ordered K$_{0.5}$Na$_{0.5}$Cu$_3$S$_2$ (space group R$\bar{3}$m) by r²SCAN+rVV10 => lowest optical vibration at Γ 41 cm⁻¹, highest vibration at Γ, with the longitudinal shift 447 cm⁻¹
BaCdGeS4 (space group Ama2) by r²SCAN+rVV10 => lowest optical vibration at Γ 40 cm⁻¹, highest vibration at Γ, with the longitudinal shift 429 cm⁻¹, mean frequency of the polar vibrations 131 cm⁻¹
Na$_2$Pb$_2$Te$_3$ (space group R$\bar{3}$m) by r²SCAN+rVV10 => lowest optical vibration at Γ 34 cm⁻¹, highest vibration at Γ, with the longitudinal shift 186 cm⁻¹, mean frequency of the polar vibrations 36 cm⁻¹
NdSe2 (space group P21/c) by r²SCAN+rVV10 => lowest optical vibration at Γ 50 cm⁻¹, highest vibration at Γ, with the longitudinal shift 209 cm⁻¹
rock-salt nickel oxide by r²SCAN+U => lowest optical vibration at Γ 390 cm⁻¹
TlFeF$_4$ (space group P2$_1$/m) by r²SCAN+U => lowest optical vibration at Γ 38 cm⁻¹
LaAcAl$_2$O$_6$ (space group Fm$\bar{3}$m) by DFT-r2SCAN => lowest optical vibration at Γ 28 cm⁻¹, highest vibration at Γ, without the longitudinal shift 755 cm⁻¹
Bi$_4$As$_4$O$_{11}$S (space group Pc) by r²SCAN+D4 => lowest optical vibration at Γ 21 cm⁻¹, highest vibration at Γ, with the longitudinal shift 756 cm⁻¹, static permittivity across the layers 23.85
MgCd7Te8 (space group F-43m) by r²SCAN+rVV10 => lowest optical vibration at Γ 27 cm⁻¹, top vibration frequency 256 cm⁻¹
NiHfO$_3$ (space group R$\bar{3}$) by r²SCAN+U => lowest optical vibration at Γ 128 cm⁻¹
Gd2CuMnO6 (space group P21/m) by r²SCAN+U => lowest optical vibration at Γ 88 cm⁻¹
Fe$_2$TiO$_5$ (ferric titanate) (space group Cmc2$_1$) by r²SCAN+U => lowest optical vibration at Γ 124 cm⁻¹
Cu$_2$NiTiO$_4$ (space group C2/m) by r²SCAN+U => lowest optical vibration at Γ 77 cm⁻¹
B1 Mo1 O3 (space group R-3c) by r²SCAN+U => lowest optical vibration at Γ 224 cm⁻¹
NiV2O6 (space group P21/c) by r²SCAN+U => lowest optical vibration at Γ 131 cm⁻¹
TlBi (space group P$\bar{6}$m2) by r²SCAN+rVV10 => lowest optical vibration at Γ -54 cm⁻¹, highest vibration at Γ, without the longitudinal shift 82 cm⁻¹